Calculations on GaCrV<sub>2</sub>O<sub>6</sub> [R3] with r2SCAN+U yield a formation enthalpy of -2.37 eV/atom.
Calculations on FeCo<sub>2</sub> [Cmmm] with r²SCAN yield an ω<sub>p</sub> of 7.10 eV, a root-mean-square Fermi velocity of 5.65 ×10⁵ m/s, a resistivity–mean free path product (ρλ) of 7.25 ×10⁻¹⁶ Ω m², a minimum unscreened plasma frequency of 6.81 eV, a ħω_p (max) of 7.32 eV and a ρλ along the most favorable axis of 6.41 ×10⁻¹⁶ Ω m².